First-principles data

HSE06 gives a substitutional Ge atom paired with Co in an interstitial position in Si (silicon) (charge +1, spin 1, about C2v symmetry, nucleus: Si with 4 Si at 2.35 to 2.36 Å, 4.52 Å from the atom with the most spin, mean of 4 alike) (remark: the isotropic part lacks core polarization) a ²⁹Si A-tensor principal component of least magnitude of -3.16 MHz, a middle principal silicon-29 HFC value by magnitude of -3.30 MHz and a largest-magnitude principal value of the ²⁹Si hyperfine tensor of -4.76 MHz.